Crystal & Space group & System & Theory & Remark & Result \\
\hline
free-standing (011) slab of polar orthorhombic (Pca21) HfO₂ with 8 cation layers & - & polar axis c, at -3% biaxial strain, bare & r2SCAN+rVV10 & not checked against measurements; it may have no barrier to the lower form; only metastable & cation layer 7–8 spacing (numbering from the +P face) 1.582 angstrom \\
magnesium monoxide (MgO) & - & As at the O position, with the pure elements as reservoirs & hybrid DFT (HSE06) & not checked against measurements & defect formation enthalpy with the Fermi energy at midgap 11.23 eV; most stable charge state with the Fermi level at midgap 0.00 e; E_form at the VBM (q = +4) 4.10 eV; E_form at the VBM (q = +3) 5.06 eV; E_form at the VBM (q = +1) 8.79 eV; E_form at the VBM (q = 0) 11.23 eV \\
bare tungsten(110) & - & reaction [C6H5N]H* + Ta(NMe2)5 → [C6H5N]Ta(NMe2)4* + HNMe2 (Ta(NMe2)5 = pentakis(dimethylamido)tantalum) at a full inhibitor layer of aniline (bound by aniline → C6H6N* + ½ H2; 2.0 per nm²), 1.48 nm² cell & rev-vdW-DF2//r2SCAN+rVV10 & not checked against measurements & reaction energy with the products still adsorbed, referenced to the separated reactants -0.46 eV; reaction energy including product desorption, relative to the separated reactants -0.49 eV \\
L12 Zn₃Nb & Pm3̄m & r2SCAN structure & r2SCAN + Boltzmann transport with a constant relaxation time & this method missed its lab check on Hall coefficients for a constant mean free path; the mean Hall coefficient's sign depends on the scattering that is assumed & ordinary RH (295 K, B → 0) -2.31 ×10⁻¹⁰ m³/C \\
amorphous phase of In-Ga-Zn-O with 2:3:1 cation stoichiometry & - & O atom (bonded to 3 Ga; 3.78 Å from the defect) at interstitial H (charge +1; as a hydroxyl; nearest metals Ga at 2.4 Å, In at 2.6 Å, In at 2.9 Å, Zn at 3.0 Å and Ga at 3.1 Å) & HSE06 on r2SCAN geometries & such values missed their lab check; a learned potential made the glass; includes a lasting rearrangement of the glass & ¹⁷O quadrupole coupling C_Q (eQV_zz/h) 6.04 MHz \\
Cl on O's site in amorphous Ga-Zn oxide (Ga:Zn = 1:2) & - & at an O site originally bonded to Ga at 1.89 Å, Zn at 1.96 Å, Zn at 2.01 Å, Zn at 2.02 Å & DD-PBE0 & a learned potential made the glass; not checked against measurements; one site in one model & incorporation energy of ½Cl₂ into the O vacancy (initial charge 0, final charge +1, Fermi energy at the CBM, negative if exothermic) -1.45 eV; incorporation energy of ½Cl₂ into the O vacancy (initial charge +2, final charge +1, Fermi energy at the CBM, negative if exothermic) -2.98 eV \\
elementary reaction SiH₄* → SiH₃* + H* on the Si-terminated (111) surface of C54-phase TiSi₂ at a preadsorbed Ti coverage of 17.6 nm⁻² & - & 1.36 nm² cell & rev-vdW-DF2 & this method missed its lab check on clean surfaces' barriers; the program warned about an electronic state; the saddle is mainly another motion than the bond's breaking; the clean surface's value is doubtful; it binds differently on the clean surface & ΔEa,app (covered − clean), with gas-phase reference states -0.12 eV \\
amorphous In-Ga mixed oxide with a molar In-to-Ga ratio of 1:5 & - & O atom (neighbours Ga at 1.85 Å (which has 4 O), Ga at 1.89 Å (3 O), Ga at 1.96 Å (6 O); 3.03 Å from the defect) at an O vacancy (charge +1; the missing O was bonded to 3 Ga; nearest metals Ga at 1.6 Å, Ga at 1.8 Å, Ga at 2.1 Å, Ga at 3.2 Å and Ga at 3.9 Å) & DFT (r2SCAN) & a learned potential made the glass; this form is never the stable one in HSE06 & integrated s spin density within the atom's PAW sphere 0.005 electrons; spin-up minus spin-down p occupancy of the atom's PAW sphere 0.064 electrons \\
rutile TiO2 & P42/mnm & Cu on Ti's site, charge 0, spin 3/2, about C1 symmetry, nucleus: Ti with 6 O at 1.88 to 2.10 Å, 3.49 Å from the atom with the most spin & PBEsol on HSE06 geometries & hardly checked against measurements for such a metal; a lower, rearranged state exists & isotropic part of the ⁴⁷Ti hyperfine tensor -0.43 MHz; titanium-47 axial hyperfine parameter b, defined by A∥ = a + 2b -0.17 MHz \\
gas-phase dissociative electron attachment e⁻ + Sn(SiMe3)Cl3 → SnCl3⁻ + SiMe3 & - & - & ωB97M-V//ωB97X-D3(BJ) & not checked against measurements & Eth (thermochemical, 0 K) -0.90 eV \\
gas-phase reaction Cu(acac)(CO) → Cu(acac) + CO & - & acac: acetylacetonato & ωB97M(2)//PBE0-D3(BJ) & this method missed its lab check & bond dissociation energy at 298 K (as an enthalpy) 172.8 kJ/mol \\
buckled-dimer Si₀.₅Ge₀.₅(100)p(2×2) surface without adsorbates & - & surface Ge atom (bonded to Si and Ge, and to Mo of the adsorbate; 0.5 Å below the adsorbate-free surface's top heavy atom) beside reacted MoO2Cl2 (split into ClMoO2 (on Ge and Si) and Cl (on Si)), coverage 0.82 per nm² & r2SCAN on r2SCAN+rVV10 geometries & one random arrangement of the alloy; other products may be lower & Ge Bader charge (ground state) -0.19 e; Ge Bader charge (core-hole state, incl. hole charge) -0.54 e \\
gaseous AlMe3(NH3) & - & name: amminetrimethylaluminium & ωB97X-D3(BJ) & - & centre-to-ligand Al–C distance 1.978 angstrom; d(Al–N) 2.081 angstrom; θ(C–Al–C) 117 degrees; θ(C–Al–N) 100 degrees \\
gaseous In(NCO)3 & - & name: tris(isocyanato)indium & ωB97M-V without VV10//ωB97X-D3(BJ) & - & dipole moment 0.01 D \\
indium monoarsenide (InAs) & F4̄3m & Si_As at the ISF on the (111) plane, charge -1 & r2SCAN (VASP) & not checked against measurements; uncertain by about 0.005 eV from the potential step across the fault & dopant segregation energy at the site closest to the fault plane, taken from the side of the polar fault with the lower dopant energy, negative values meaning segregation is favored 0.031 eV; minimum segregation energy over sites near the planar fault, for the side of the polar fault on which the defect has the lower energy, negative if bound to the fault 0.008 eV \\
CsCl-type RuAl(110) / Si-terminated fluorite NiSi2(111) junction & - & listed from the bottom up, strained by up to 1.4%, each crystal's close-packed rows turned from the last one's by 9° & r2SCAN + Landauer transport & this method missed its lab check on sharp joins of pure metals; an idealized interface; it has moments that may be an artifact & ASR (area-specific resistance) 3.35 fΩ m²; average reflection probability for electrons incident from the lower RuAl 84.1 %; average reflection probability of electrons arriving from the overlying NiSi₂ 61.6 %; conductance per area from the Landauer formula 0.2177 ×10¹⁵ S/m² \\
amorphous Ga-Zn oxide (Ga:Zn = 1:5) & - & O atom (bonded to 4 Zn; 2.89 Å from the defect) at interstitial H (charge -1; as H on metal; nearest metals Zn at 1.6 Å, Zn at 2.7 Å, Zn at 2.8 Å, Zn at 3.0 Å and Zn at 3.2 Å) & DFT (r2SCAN) & not checked against measurements; a learned potential made the glass; usually not the lowest form at this charge; includes a lasting rearrangement of the glass; without the cell's charged background, about 0.2 eV higher per unit of positive charge; with the core hole its sign may differ & ΔEB(O 1s, initial state) with respect to the pristine-film O average 0.02 eV; initial-state O 1s core-level binding energy shift relative to the same atom in the defect-free structure 0.00 eV \\
MoS₂ (4 layers, AbA/BaB/AcA/CaC polytype) & - & sites lettered from the bottom, anions in capitals & rev-vdW-DF2 & not checked against measurements & van der Waals gap between the facing atomic planes of layers 1 and 2 from the bottom 3.041 angstrom; van der Waals gap between the facing atomic planes of layers 2 and 3 from the bottom 3.017 angstrom; van der Waals gap between the facing atomic planes of layers 3 and 4 from the bottom 3.040 angstrom \\
fcc elemental lead & - & r2SCAN structure & HSE06 + Boltzmann transport with a constant mean free path & the same calculation in r2SCAN missed its lab check; the mean Hall coefficient's sign depends on the scattering that is assumed & ordinary RH (295 K, B → 0) -0.299 ×10⁻¹⁰ m³/C \\
α-cristobalite SiO₂(101) surface with 4.9 NH₂/nm² & - & band of the N-H stretch of weakly hydrogen-bonded NH2 bonded to Hf and Si (one mode per cell) at the reacting site after the step N-H* + Hf(NEtMe)4 → N-Hf(NEtMe)3* + HNEtMe, 1.6 nm² cell & DFT (PBEsol) & one of several forms of this termination; the product may have lower forms & average length of the stretching bonds 1.047 angstrom \\
amorphous phase of In-Ga-Zn-O with 2:1:2 cation stoichiometry & - & O atom (bonded to 2 In, 1 Ga and 1 Zn; 3.09 Å from the defect) at an O vacancy (charge 0; the missing O was bonded to 3 In; nearest metals In at 1.8 Å, In at 1.9 Å, In at 2.5 Å, In at 3.2 Å and Zn at 3.5 Å) & HSE06 on r2SCAN geometries & such values missed their lab check; a learned potential made the glass & ¹⁷O quadrupole coupling C_Q (eQV_zz/h) 2.99 MHz \\
hydrolytic scission of the Si–Si bond of the silicon model cluster Si(SiH₃)(OH)₂-SiH₃ in water with assistance from ethylenediamine (EDA) & - & 3 further explicit waters, etchant at 1 mol/L, an alternative to the lowest path found, associative path & PBE0-D3(BJ)/SMD//B3LYP-D4 & this method missed its lab check & ΔG‡(25 °C, largest rise from reactants or any earlier minimum) 59.8 kJ/mol \\
Bi(NMe2)3 adsorbed on bare Cu(111) & - & coverage 0.67 per nm², intact & rev-vdW-DF2 & the same calculation in r2SCAN+rVV10 missed its lab check; partly dissociated, with a bond stretched by over 18%; at best metastable, as a reacted form is lower in r2SCAN+rVV10 & Ead (negative values indicate attraction to the surface) -1.97 eV \\
a-InGaZnO₄ at a low density of 4.75 g/cm³ & - & O atom (of a hydroxyl; neighbours Zn at 2.11 Å (which has 4 O), In at 2.24 Å (5 O), Zn at 2.25 Å (4 O); H at 0.975 Å; 0.98 Å from the defect) at interstitial H (charge +1; as a hydroxyl; nearest metals Zn at 2.4 Å, Zn at 2.4 Å, Ga at 2.7 Å, In at 2.9 Å and Zn at 3.4 Å) & DFT (r2SCAN) & such values missed their lab check; a learned potential made the glass & ¹⁷O quadrupole coupling C_Q (eQV_zz/h) -5.28 MHz; asymmetry ηQ of the quadrupole coupling tensor 0.22 \\
CH3OH adsorbed on Mo(111) & - & - & r2SCAN+rVV10//rev-vdW-DF2 & the same calculation in rev-vdW-DF2 missed its lab check on binding energies & harmonic Gibbs free energy of adsorption at 10 Pa and 200 °C 0.13 eV; harmonic Gibbs free energy of adsorption at 10 Pa and 300 °C 0.36 eV; harmonic Gibbs free energy of adsorption at 10 Pa and 400 °C 0.58 eV \\
adjacent Se vacancies in the same plane of free-standing monolayer 1T-SnSe₂ & - & - & r2SCAN+rVV10+SOC & a shallow level, mostly set by the cell's size; depends on the cell's size; such values missed their lab check & (+/2+) double donor level above the valence band 0.25 eV; (+/2+) double donor level below the conduction band 0.83 eV; vacuum-aligned ε(+2/+1) -6.05 eV \\
gaseous MgMe(OH) & - & name: hydroxo(methyl)magnesium & ωB97M-V//ωB97X-D3(BJ) & - & C 2p character of the orbital vacated on vertical ionization 78 %; Mg 3s character of the orbital vacated on vertical ionization 10 %; rms radius of the hole orbital for vertical ionization 1.3 angstrom \\
tetragonal (P42/nmc) phase of Hf₀.₅Zr₀.₅O₂ doped with Al on 12.5% of cation sites, with 3.12% of the O sites vacant for charge compensation & - & clamped to the polar phase's (001) plane at -2% biaxial strain, in its own lowest orientation, one quasi-random Hf14Zr14Al4O62 cell & r2SCAN+rVV10 & the tetragonal cell is distorted, and is tetragonal only on average & V per cation 32.43 Å3; σin-plane, mean (+ tensile, − compressive) -3.1 GPa \\
In-doped rocksalt AlN with 8.33% of the cation sites substituted & - & stress-free, one quasi-random Al44In4N48 cell & HSE06 on r2SCAN+rVV10 geometries & not checked against measurements & valence band offset relative to the wurtzite phase (anion-aligned) 0.65 eV; LUMO level relative to the wurtzite phase's LUMO, aligned at the anions 1.38 eV \\
(111) surface of iridium with 25% of its fcc hollows occupied by oxygen in a 2×2 superstructure & - & surface O atom (bonded to N of the adsorbate; 1.9 Å above the adsorbate-free surface's top heavy atom) beside reacted NF3 (split into NO (with O from the slab, with no bond to the surface) and 3 × F (on Ir)), coverage 0.98 per nm² & r2SCAN ΔSCF on r2SCAN+rVV10 geometries & its lab check passed, but had no case like this; other products may be lower & O 1s core-electron binding energy (CEBE) from EF on a scale anchored to one measured line 534.19 eV \\
Al(CH₃CH(CH₂)CH₃)3F* → Al(CH₃CH(CH₂)CH₃)2F* + CH₃CH(CH₂)CH₃* on the Al-terminated RuAl(100) surface & - & - & optB88-vdW//rev-vdW-DF2 & this method puts whole depositions too far uphill & reaction energy with each species adsorbed separately -0.20 eV \\
unsupported (101) slab of rutile GeO₂ (space group P42/mnm) containing 7 cation layers & - & bare & one-shot HSE06 on r2SCAN+rVV10 orbitals and geometries & this method missed its lab check; the k-mesh can miss a band edge & ionization energy from the bulk VBM averaged over both surfaces 8.64 eV \\